First-principles data

crystal & system & theory & remark & result \\
\hline
CNH2 adsorbed on Ni/Si-terminated NiSi(111) & - & rev-vdW-DF2 & - & d$_{min}$(C–Si), adsorbate C to surface Si 1.86 Å; d$_{min}$(C–Ni), adsorbate C to surface Ni 2.09 Å; d$_{min}$(N–Si), adsorbate N to surface Si 1.98 Å; carbon–nitrogen bond length in the adsorbate 1.50 Å; d$_{max}$(N-H) within the adsorbate 1.04 Å \\
CH$_{2}$/C54-TiSi$_{2}$(001), clean surface & coverage 0.64 per nm², intact & rev-vdW-DF2 & the thin slab distorts; the surface is metastable, as it has a lower form & d$_{min}$(C_ads-Si_surf) 1.95 Å \\
CH$_{3}$(ads) on Si-terminated MoSi$_{2}$(112), tetragonal phase & - & rev-vdW-DF2 & - & d$_{min}$(C–Si), adsorbate C to surface Si 1.90 Å; carbon–hydrogen bond length in the adsorbate 1.10 Å \\
star-C4 adsorbed on Si-terminated CoSi2(111) & star-C4: three bare carbon atoms around a fourth & rev-vdW-DF2 & - & d$_{min}$(C–Si), adsorbate C to surface Si 1.84 Å; d$_{min}$(C–Co), adsorbate C to surface Co 1.87 Å; d(C–C) in the adsorbate 1.43 Å \\